compound & space group & system & method & remark & result \\
\hline
CuNi3 & I4/mmm & at 6 GPa & PBEsol & - & density of states within about 0.2 eV of the Fermi level 1.203 states/eV per atom; mean Fermi velocity 2.192 10⁵ m/s; spin polarisation near the Fermi level -66.12 %; largest spin moment on one atom 0.551 μB \\
YScGaN$_{3}$ & P3m1 & - & HSE06 & - & calculated smallest direct gap 2.938 eV \\
KMnSiO$_{4}$ & P1 & - & r²SCAN & - & calculated gap between filled and empty bands at the mesh's k-points, which can be wider than the band gap (0 if under 0.1 eV) 0.90 eV \\
Li$_{2}$YInO$_{4}$ & I$\bar{4}$m2 & - & r²SCAN & - & hole mass (harmonic mean over directions) 0.846 m_e \\
ordered Ge$_{0.5625}$Si$_{0.4375}$ & Pm & -2.4% (100) biaxial strain & PBEsol & doubtful & energy relative to the unstrained cell 14.35 meV/atom \\
Sn4ZnSe5 & I4/mmm & - & MACE-MPA-0 (machine-learned potential) & - & elastic constant C11 58.16 GPa; elastic constant C12 32.43 GPa; elastic constant C13 5.59 GPa; elastic constant C33 28.27 GPa; elastic constant C44 -2.15 GPa \\
MnCo4Ni3 & P-4m2 & +1.5% biaxial strain in the (100) plane & PET-OMat-S (machine-learned potential) & - & energy relative to the unstrained cell 3.190 meV/atom; mean in-plane stress, positive in tension 2.956 GPa \\
ordered Cd$_{0.4}$Zn$_{0.6}$Te & R3m & - & PBEsol & - & lowest optical phonon at the zone centre (negative if imaginary) 22.90 cm⁻¹ \\